First-principles data

According to DFT (LDA), a sheet of InGaS2 (two layers, parallel, S over a deeper S) (remark: doubtful) has an electron affinity χ of 4.60 eV.
At the RPBE level, Heusler Co<sub>2</sub>MnTi shows a net spin moment of 1.24 μB/atom.
At the hybrid DFT (HSE06) level, a nanosheet of LuTlPI (parallel bilayer, Tl-on-Lu stacking) (remark: doubtful: the run may have ended in a false, metastable or unconverged electronic or spin state) shows a calculated smallest valence-to-conduction band gap at the same k-point of 2.619 eV.
According to DFT (LDA), a sheet of PtSSe (two layers, parallel, Se over S) has a calculated smallest valence-to-conduction band gap at the same k-point of 1.019 eV.
At the DFT (PBE) level, CuAu-ordered Al<sub>0.5</sub>Ga<sub>0.5</sub>N (superlattice, 1/1 stacking) shows a hole eff. mass (directional harmonic avg.) of 0.501 m_e.
According to MACE-MPA-0 (machine-learned potential), ordered CdSnS<sub>0.5</sub>SeTe<sub>0.5</sub> [Pmm2] (superlattice, 4/4 stacking) has a volume per atom of 26.3 A^3/atom.
According to DFT (PBE), LaTeBr [Pnma] has a hole eff. mass (directional harmonic avg.) of 0.505 m_e.
According to DFT (LDA), a nanosheet of VSSe (parallel bilayer, Se-on-V stacking) has a net spin moment of 0.00 μB/atom.
According to HSE06@PBE, a sheet of Bi2SeTe2 (two layers, parallel, Te over Te) has a calculated smallest valence-to-conduction band gap at the same k-point of 0.989 eV.
At the DFT (PBEsol) level, AgLi<sub>2</sub>Bi [Fm-3m] (remark: doubtful: the cell's symmetry or starting geometry may have kept it from a lower structure) shows a mass density of 7.639 g/cm3, a mean distance to the closest neighbouring atom of 2.858 Å, a lattice parameter a of 6.601 Å and a mean Bi–neighbor distance (8 nearest neighbors) of 2.858 Å.
At the PET-OMat-S (machine-learned potential) level, PdNiSe4 [P2/m] shows a volume per atom of 19.5 A^3/atom.
At the HSEsol level, a sheet of InSe shows a calculated band gap of 2.39 eV.
At the SCAN level, SnPbSeTe [P4/mmm] (remark: doubtful: it includes the strain energy of another functional's geometry) shows a formation energy per atom of -0.35 eV atom⁻¹.
At the WC level, MnFeCo<sub>4</sub>Ni<sub>2</sub> [P3m1] (superlattice, 1/1 stacking) shows a DOS near E<sub>F</sub> (about ±0.4 eV) of 1.159 states/eV per atom, a near-E<sub>F</sub> spin polarization of -27.11 % and a maximum site-projected spin moment of 2.325 μB.
At the DFT (r2SCAN) level, a nanosheet of plumbous chloride (bilayer, parallel stacking, Cl over Cl) shows a calculated band gap of 3.51 eV.
At the PET-MAD-S 1.6 (machine-learned potential) level, ordered Hf<sub>0.5</sub>Ti<sub>0.5</sub>Si [Cmmm] shows a volume per atom of 16.0 A^3/atom.